{"compound": "Bi2PbTeSe3", "space_group": "P2/m, No. 10", "method": "rev-vdW-DF2", "energy of mixing from PbBi2Te4 and PbBi2Se4 in the R-3m structure [meV/atom]": -8.329}